Simulation summary

Ga23Ge2As11P12 (P3m1, #156), no spin / HSE06 / density 4.70 g/cm³
Ti3Si2 (P4/mbm, #127), (211)-oriented surface / r2SCAN / electron work function 4.02 eV
Sc6S7 (P-3, #147) / r²SCAN+rVV10 / density 3.34 g/cm³ / cohesive energy 5.76 eV/atom / DOS at E_F 0.408 per eV per atom
CrNbMo2O10 (Pmc2_1, #26) / r²SCAN+U / density 3.47 g/cm³ / energy relative to the most stable decomposition products 11 meV atom⁻¹
Y8O7(O2)5 (P-1, #2) / HSE06 / calculated smallest direct band-gap energy E_g,dir 5.45 eV
Sr4TaO6 (R-3c, #167) / r2SCAN / calculated smallest direct band-gap energy E_g,dir 0.51 eV
Li2CdAl4Te8 (C2, #5) / r²SCAN+rVV10 / G-modulus 16 GPa / E 40 GPa
CoTaO4 (I4_1md, #109) / r2SCAN / density 8.22 g/cm³ / energy relative to the most stable decomposition products 65 meV atom⁻¹ / cohesive energy 6.30 eV/atom
Th3TiN4 (Pmmm, #47) / r2SCAN / mean atomic volume 15.7 A^3/atom
Th2U2Hf5P10 (P-1) / r2SCAN (remark: the magnetic order is undecided) / max. atomic moment 2.18 μ_B / saturation magnetization 0.00 T / unsigned degree of spin polarisation at E_F 0.00 % / energy gain of the FM state over the most stable alternative spin configuration -1 meV per magnetic atom
Zr3GeO (Cmcm, #63) / r2SCAN / particle elongation (Gibbs–Wulff construction) 1.24 / flatness of the Wulff construction 1.03 / Wulff area ratio A_{hkl}/A_total for the dominant form 41 % / area-averaged γ of the equilibrium crystal shape (ECS) 1.66 J/m² / 5 nm particle formation energy -1.394 eV/atom / particle sphericity from the Wulff construction 0.93
CaB6 (Pm-3m, #221) / r2SCAN / formation enthalpy -0.48 eV/atom [lab value: formation enthalpy = -28.6 kcal/mol (298 K)]
Lu3Pd5 (Cmcm, #63), (110)-oriented surface / r²SCAN+rVV10 / electron work function 3.77 eV
LiVW3S8 (P6_3/mmc, #194) / r2SCAN / calculated electronic band gap 1.01 eV
YAg7Al6O14 (R-3) / r2SCAN / formation enthalpy -2.18 eV/atom
CuAl31As31At (R3m, #160), (11-20)-oriented surface / r2SCAN / surface energy σ 0.79 J/m²